The sodium–vacancy complex (Na_Zn–V_S) in zinc-blende ZnS (charge +1, atom: Na with 3 S at 2.63 Å, part of the defect) was studied in PBEsol ΔSCF on r²SCAN geometries (remark: such values missed their lab check, which had only other elements), where its core-level Na 1s binding-energy shift (relative to Na on Zn's site at charge -1) equals 2.36 eV. The sodium–vacancy complex (Na_Mg–V_O) in rock-salt magnesium oxide (charge +1, atom: Na with 5 O at 2.17 to 2.21 Å, part of the defect) was studied in PBEsol ΔSCF on r²SCAN geometries (remark: such values missed their lab check, which had only other elements), where its core-level Na 1s binding-energy shift (relative to Na on Mg's site at charge -1) equals 1.43 eV. Within HSE06 ΔSCF on r²SCAN geometries, the sodium–sodium complex (Na_Cu–Na_Cu) in cuprite (cuprous oxide) (charge 0, atom: Na with 4 O at 2.19 to 2.44 Å, part of the defect) (remark: such values missed their lab check, which had only other elements) is found to have a core-level Na 1s binding-energy shift (relative to Na on Cu's site at charge 0) of -0.34 eV.